According to RPBE, the (10-10) surface of IrPd3Sb4 (P-3m1) (slab: large) has a H adsorption energy (RPBE) of -0.20 eV, a S adsorption energy (RPBE) of -0.20 eV and a RPBE adsorption energy of H relative to that of S of -0.01 eV.

According to RPBE, the (100) surface of Au3Ge2P4 (C2/c) (slab: large) has a H adsorption energy (RPBE) of -0.37 eV, a Cl adsorption energy (RPBE) of -1.00 eV and a RPBE adsorption energy of H relative to that of Cl of 0.63 eV.

According to RPBE, the (010) surface of AgReTe4 (P21/c) (slab: large) has a H adsorption energy (RPBE) of -0.06 eV, a Cl adsorption energy (RPBE) of -0.47 eV and a RPBE adsorption energy of H relative to that of Cl of 0.41 eV.

According to RPBE, the (001) surface of Zr2Ge3 (Pmmn) (slab: large) has a H adsorption energy (RPBE) of -0.06 eV, a RPBE Ead(OH) of 0.13 eV and a RPBE ΔΔE_ads (H − OH) of -0.18 eV.

According to RPBE, the (112) surface of Ru2TaSn (I4/mmm) (slab: large) has a H adsorption energy (RPBE) of -0.51 eV, a RPBE Ead(OH) of -1.05 eV and a RPBE ΔΔE_ads (H − OH) of 0.54 eV.

At the RPBE level, the (0001) surface of Mg2Ti3Pt23 (R-3m) (slab: large) shows a H adsorption energy (RPBE) of -0.43 eV, a RPBE Ead(OH) of 1.00 eV and a RPBE ΔΔE_ads (H − OH) of -1.43 eV.

At the RPBE level, the (112) surface of Pt4Cu2ZnAl (P4/mmm) shows a H adsorption energy (RPBE) of -0.47 eV and a RPBE ΔΔE_ads (H − OH) of -0.42 eV.

According to RPBE, the (001) surface of SrTh3CN3 (I4/mmm) has a H adsorption energy (RPBE) of -0.69 eV.

At the RPBE level, the (0001) surface of Zr33PdAu11C30 (P-3) (slab: large) shows a H adsorption energy (RPBE) of 0.00 eV, a RPBE Ead(OH) of 1.07 eV and a RPBE ΔΔE_ads (H − OH) of -1.06 eV.

According to RPBE, the (0001) surface of Li4PtAg4Sn3 (P3m1) (slab: large) has a H adsorption energy (RPBE) of -0.18 eV, a S adsorption energy (RPBE) of -1.14 eV and a RPBE adsorption energy of H relative to that of S of 0.96 eV.

According to RPBE, the (0001) surface of Y2Co7 (R-3m) has a H adsorption energy (RPBE) of -0.55 eV, a N adsorption energy (RPBE) of -1.05 eV and a RPBE adsorption energy of H relative to that of N of 0.50 eV.

According to RPBE, the (0001) surface of Co3NiCu8 (P3m1) (slab: large) has a H adsorption energy (RPBE) of -0.08 eV, a S adsorption energy (RPBE) of -0.83 eV and a RPBE adsorption energy of H relative to that of S of 0.75 eV.